Computed values

Compound & Space group & Case & Functional & Remark & Result \\
\hline
atomic Cl adsorbed on Si-terminated CoSi2(111) precovered with 2.0 Co(Cp) per nm² & - & slab cell with a surface area of 1.49 nm² & RPBE//rev-vdW-DF2 & the same calculation in rev-vdW-DF2 missed its lab check on clean surfaces & adsorption energy, with more negative values meaning stronger binding -3.08 eV \\
H⁻ + Rh(CO)$_{2}$⁺ ion-pair channel of gas-phase RhH(CO)$_{2}$ under electron impact & - & - & PBE0-D3(BJ)//ωB97X-D3(BJ) & not checked against measurements; a ground state's spin is unsure & thermodynamic threshold (T = 0 K) 10.06 eV \\
isolated neutral Al–Ba atom pair & - & vs. E$_{cm}$, classical scattering on the repulsive part of V(r), lowest state found & scalar-relativistic ωB97M-V & not checked against measurements & transport cross section at 100 eV 4.62 Å²; transport cross section at 300 eV 2.53 Å²; transport cross section at 1000 eV 1.24 Å²; transport cross section at 3000 eV 0.584 Å² \\
PEt3 adsorbed on α-cristobalite SiO2(101) with 4.9 single silanols per nm² & - & coverage 0.61 per nm², intact & r2SCAN+rVV10 & - & surface deformation energy 0.17 eV; energy cost of distorting the adsorbate from its free geometry to its adsorbed geometry 0.04 eV; interaction energy of the strained adsorbate and surface in the distortion/interaction analysis -1.07 eV; E$_{c}$^nl contribution to E$_{ads}$ -0.35 eV \\
polar o-Hf$_{0.5}$Zr$_{0.5}$O$_{2}$ with 6.25% of the cations replaced by Si & - & (111) film, 0% biaxial strain, Hf$_{15}$Zr$_{15}$Si$_{2}$O$_{64}$ SQS cell, homogeneous polarization switching via the tetragonal phase & DFT (LDA) & not checked against measurements; the tetragonal structure is distorted & ΔE$_{sw}$ (switching barrier) 27.3 meV per formula unit; end-point energy difference of the switching path (final minus initial) at fixed dopant arrangement 8.9 meV per formula unit; P$_{s}$ = ΔP/2 along the c axis 48.1 μC cm⁻² \\
bare copper(111) & - & MoO2Cl2 adsorbed on a full inhibitor layer of acetylacetone (enol) (bound by Hacac → C5H7O2* + ½ H2; 2.7 per nm²), less one molecule per cell,, lateral cell area 1.48 nm², under 10 Pa of gas & transition-state theory on optB88-vdW//r2SCAN+rVV10 & not checked against measurements; with estimated vibrations & common logarithm of the fraction of sites occupied by the intact molecule at equilibrium at 400 °C, disregarding reactions -2.6 \\
bond scission of adsorbed CH$_{2}$CHCCH$_{2}$ that gives CH$_{2}$CCHCH* and H* on ruthenium (10$\bar{1}$5) & - & - & harmonic transition-state theory on optB88-vdW//rev-vdW-DF2 & the same calculation in rev-vdW-DF2 missed its lab check on barriers & log10 of the forward rate constant in s⁻¹ at 200 °C 10.2; log10 of the forward rate constant in s⁻¹ at 300 °C 10.7; log10 of the forward rate constant in s⁻¹ at 400 °C 11.1; lg(k$_{rev}$/s⁻¹) at 300 °C, site-normalised, unit coverages 6.6 \\
bare Mo(110) & - & reaction [C4H7O]* + Ru(EtCp)2 → EtCp* + [C4H7O]Ru(EtCp)* (Ru(EtCp)2 = bis(ethylcyclopentadienyl)ruthenium) at a full inhibitor layer of butanal (bound by butanal → C4H7O* + ½ H2; 5.9 per nm²), 1.54 nm² cell, gas at 10 Pa & transition-state theory on optB88-vdW//r2SCAN+rVV10 & not checked against measurements; from a constrained structure, not a true saddle; with estimated vibrations & log10 of the rate constant from the adsorbed state in s⁻¹ at 250 °C -66.7 \\
AsH3 adsorbed on bare NiAl(110) & - & coverage 1.08 per nm², intact & rev-vdW-DF2 & at best metastable, as a reacted form is lower in r2SCAN+rVV10 & d$_{min}$(As_ads-Ni_surf) 2.34 Å \\
N on O's site in amorphous In-Ga-Zn oxide (In:Ga:Zn = 2:2:1) & - & at an O site originally bonded to In at 2.10 Å, In at 2.11 Å, In at 2.16 Å, In at 2.65 Å, Fermi level at the conduction band minimum, against ½N2 and ½O2 & DFT-r2SCAN & a learned potential made the glass; not checked against measurements, and a related check on crystals missed; a single hole may be bound too weakly; one site in one model & formation energy in charge state 0 4.65 eV \\
amorphous InGaZnO_x (In/Ga/Zn molar ratio 1/1/4) & - & O atom (neighbours Zn at 1.98 Å (which has 3 O), Zn at 1.98 Å (4 O), In at 2.09 Å (5 O), In at 2.18 Å (6 O); 2.69 Å from the defect) at an O vacancy holding two H (charge 0; as two H on metals; the missing O was bonded to 1 In and 3 Zn; nearest metals Zn at 1.9 Å, Zn at 2.1 Å, Zn at 2.3 Å, In at 2.6 Å and Zn at 3.1 Å) & HSE06 on r2SCAN geometries & such values missed their lab check; a learned potential made the glass & NQCC C_Q for ¹⁷O 2.05 MHz; EFG asymmetry parameter η 0.77 \\
surface reaction CH$_{3}$C(NH)NH$_{2}$_ads → CH$_{3}$C(N)NH$_{2}$_ads + H_ads on CoAl(110), Al/Co termination & - & - & rev-vdW-DF2 & this method missed its lab check & transition-state energy relative to the adsorbed reactant 0.48 eV; E$_{TS}$ relative to the gas-phase reactant -1.31 eV \\
aqueous cleavage of the Si-O bond of Si(OH)2-O in the ring Si(OH)2O(SiH2O)3 (a cluster model of SiO2) by HF with H3O⁺ & - & 3 extra explicit H2O, [preassociated etchant] = 1 M, associative mechanism & ωB97M-V/SMD//B3LYP-D4 & this method missed its lab check & ΔE$_{el}$(separated reactants → reactant complex) -41.4 kJ/mol; electronic energy of TS1 (Si–F bond formation and 3 H transfers) relative to the separated reactants -17.4 kJ/mol; ΔE$_{elec}$ of the intermediate (adduct) vs. separated reactants -60.1 kJ/mol; E$_{el}$(TS2, Si–O breaking and 2 H transfers) − E$_{el}$(separated reactants) -15.0 kJ/mol; electronic energy of the post-reaction complex with respect to the separated reactants -61.0 kJ/mol \\
orthorhombic Hf1 Si2 (001) & Cmcm, No. 63 & C49 structure, axes c < a < b, 18.2 Å slab, relaxed in the 1×1 cell, cut between atomic planes 1.82 Å apart, with Hf and Si outermost on both sides, for the Si atom 1.88 Å below the outermost atom & DFT-r2SCAN & - & outward displacement from the ideal bulk position 0.09 Å; in-plane shift Δr$_{∥}$ from the bulk lattice site 0.01 Å; net Bader charge -0.56 e; shortest Si-Si interatomic distance 2.483 Å \\
nitrogen substituting for oxygen in amorphous indium gallium zinc oxide (In:Ga:Zn = 2:1:1) & - & at an O site with original Zn–O bonds of 1.92 and 2.02 Å and In–O bonds of 2.09 and 2.15 Å & DD-PBE0 & a learned potential made the glass; not checked against measurements, and a related check on crystals missed; one site in one model & E$_{CBM}$ - E(−/+) 1.23 eV; E(−/+) - E$_{VBM}$ 1.85 eV \\
the aqueous cleavage of the Ti-O bond of TiF3-OTi(OH)3 (a cluster model of TiO2) by HCl & - & 3 further explicit waters, etchant at 1 mol/L, its parts already together, a path on which the metal first binds the new group & ωB97M-V/SMD//B3LYP-D4 & this method missed its lab check; the change with temperature is unreliable; the metal has fewer neighbors than in many solids, so may react far more easily than its film; the metal may hold too few waters; ωB97M-V's barriers on metals are below measured ones; forms with a further bridge, which can be much lower, were left out & Gibbs free energy barrier at 80 °C (largest rise from the reactants or any preceding minimum) 56.1 kJ/mol; lg(k/s⁻¹) per bond from Eyring theory at 80 °C and c(preassociated etchant) = 1 mol/L 4.6 \\
ZrCl4 adsorbed on fluorinated bixbyite In2O3(111), with 3.4 bridging F per nm² & - & coverage 0.56 per nm², intact & r2SCAN+rVV10 & not checked against measurements; a bond of the surface opens & E$_{ad}$ (negative values indicate attraction to the surface) -2.71 eV \\
shorted metal-ferroelectric-metal structure of Pca2_1 Hf$_{0.5}$Zr$_{0.5}$O$_{2}$(111) with N-terminated WN(0001) as top and bottom electrodes & - & 6 cation planes thick, ordered alloy, NiAs-type WN strained to fit the film, abrupt single-domain model, polarization counted from cubic fluorite, at the interface that the polarization points toward & r2SCAN+rVV10 & not checked against measurements; an electrode reconstructed & surface density of contacts between the film's Hf and the electrode's W 8.8 per nm²; min. contact length (film Hf to electrode W) 3.64 Å; interatomic distance averaged over Hf(film)···W(electrode) contacts 3.71 Å \\
β-Ga$_{2}$O$_{3}$ & C2/m, No. 12 & B atom occupying a Ga lattice site, uncharged defect, B shifted from the ideal tetrahedral Ga position on relaxation & DFT-r2SCAN & - & on-site IFC of B (softest axis) 12.5 eV/Å²; on-site force constant of B along the intermediate principal axis 39.6 eV/Å²; on-site force constant of B along the stiffest direction 42.3 eV/Å² \\
tetragonal Ru1 Ta1 & P4/mmm, No. 123 & relaxed using the r2SCAN functional & r2SCAN + SOC + Boltzmann transport with a constant relaxation time & the same calculation in r2SCAN missed its lab check on Hall coefficients for a constant mean free path; the lattice has imaginary phonons at 295 K in one or more functionals; the mean Hall coefficient's sign depends on the scattering that is assumed & low-field Hall coefficient R$_{0}$ for H ∥ a at T = 295 K -0.143 ×10⁻¹⁰ m³/C; low-field ordinary Hall coeff. (295 K, B ∥ c, n-type negative) -0.113 ×10⁻¹⁰ m³/C; ordinary R$_{H}$ at 295 K (low-field limit, directional average, negative if electron-like) -0.133 ×10⁻¹⁰ m³/C \\
first intermediate in the aqueous oxidation of the Ge-Ge bond of GeH(GeH3)(OH)-GeH3 (a cluster model of germanium) by peracetic acid & - & 3 further explicit waters, etchant at 1 mol/L, multistep oxidation; at this point: adduct & B3LYP-D4/C-PCM & - & distance between the central Ge and the leaving Ge 2.437 Å \\
amorphous ternary oxide containing indium and gallium in a mole ratio of 2 to 1 & - & O atom (bonded to 3 In and 1 Ga; 2.74 Å from the defect) at interstitial H (charge -1; as H on metal; nearest metals In at 1.8 Å, In at 2.2 Å, In at 2.5 Å, In at 3.0 Å and In at 3.2 Å) & DFT-r2SCAN & not checked against measurements; a learned potential made the glass; usually not the lowest form at this charge; includes a lasting rearrangement of the glass; without the cell's charged background, about 0.2 eV higher per unit of positive charge; with the core hole its sign may differ & initial-state O 1s core-level binding energy shift relative to the O average in the defect-free film -0.04 eV; initial-state O 1s core-level binding energy shift relative to the same atom in the defect-free structure -0.02 eV \\
a-Al$_{2}$O$_{3}$ & - & reaction Al-O + H2S → Al-SH + H-O of one molecule with one Al-O bond, lowest identified by screening such bonds & r2SCAN on r2SCAN+rVV10 geometries & the same calculation in r2SCAN+rVV10 missed its lab check on reaction energies; a learned potential made the glass; the search is unsure in glasses with a metal; the attacked bond doesn't fully break & Δ$_{r}$E relative to the infinitely separated molecule and glass, negative if exoergic 0.51 eV \\
an isolated pair of neutral Mg and Ni atoms & - & lowest electronic state found, relative to the separate atoms & scalar-relativistic LDA & not checked against measurements & interaction energy at a separation of 1.6 Å 1.536 eV; interaction energy at a separation of 1.8 Å -0.461 eV; interaction energy at a separation of 2 Å -1.210 eV; interaction energy at a separation of 2.2 Å -1.534 eV \\